ordered K$_{1.5}$Na$_{0.5}$AmO$_{3}$ in C2/c by DFT (r2SCAN) => magnetic polarization J 0.60 T
CrMnRhSi in F$\bar{4}$3m by DFT (r2SCAN) => magnetic polarization J 0.46 T, spin polarization at the Fermi level 90 %
CoNiPd$_{3}$ in P2$_{1}$/m by DFT (r2SCAN) => magnetic polarization J 0.68 T, spin polarization at the Fermi level -71 %
Na$_{2}$UPuS$_{4}$ in P2/m by DFT (r2SCAN) => magnetic polarization J 0.49 T, spin polarization at the Fermi level 100 %
Ag$_{3}$CrS$_{4}$ in Pmn2$_{1}$ by DFT (r2SCAN) => magnetic polarization J 0.067 T, spin polarization at the Fermi level 100 %
CuMg$_{30}$ZnO$_{32}$ in P4/mmm by DFT (r2SCAN) => magnetic polarization J 0.020 T
CsRbNpF6 in P-31c by r2SCAN+U => magnetic polarization J 0.16 T
YCu$_{2}$F$_{6}$ in C2/m by r2SCAN+U => magnetic polarization J 0.096 T, spin polarization at the Fermi level -100 %
CaAg$_{2}$PuS$_{4}$ in I$\bar{4}$m2 by DFT (r2SCAN) => magnetic polarization J 0.28 T, spin polarization at the Fermi level 73 %
BaIn$_{2}$PaBr$_{8}$ in P2/m by r2SCAN+rVV10 => magnetic polarization J 0.026 T
SrBi$_{7}$Ti$_{6}$O$_{24}$ in P1 by DFT (r2SCAN) => magnetic polarization J 0.024 T
Mn$_{3}$FeAl$_{4}$ in P4/mmm by DFT (r2SCAN) => magnetic polarization J 0.063 T, spin polarization at the Fermi level 18 %